formula; space group; system; method; result
Ge2SiTi3Zr3; P31m; neutral titanium monovacancy, supercell of 27 atoms; HSE; electronic density of states near the Fermi level (within about 0.4 eV) 0.567 states/eV per atom
Pt5Ru; P4/mmm; (110) slab, 3.9 Å thick; SevenNet-l3i5 (machine-learned potential); surface energy 1.84 J m-2
MoCr2; P63/mmc; -; TM; electronic density of states near the Fermi level (within about 0.4 eV) 1.302 states/eV per atom
Ta2Si; I4/mcm; Re substituting for Si, 1 in 8; GGA-PBEsol; ΔE_sub 2.16 eV
Pb2SSe; I41/amd; (110) surface, 4.2 Å film; optB88-vdW; ionisation energy 4.83 eV
CuIn; C2/m; substitutional mercury impurity at the indium site (next to 6 Cu and 6 In), 1/15 substitution; GGA-PBEsol; electronic density of states near the Fermi level (within about 0.4 eV) 0.235 states/eV per atom
Pt2NiZn; I4/mmm; (100) surface, 5.8 Å film; AM05; work function 4.80 eV
BiAs3Te3; Cm; -; PET-OMat-S+D3(BJ) (machine-learned potential); mixing energy relative to Bi4Te3 and As4Te3 in the R-3m structure 24.74 meV/atom